| Crystal | Symmetry | Theory | Result |
|---|---|---|---|
| Bi2Sb4O8Se | P-1 | PBEsol | polycrystalline transverse sound velocity 1.721 km/s; Debye temperature from elastic wave velocities 213.2 K |
| Hf2SnSiO8 | Cmm2 | WC | m_e* 0.47 mₑ |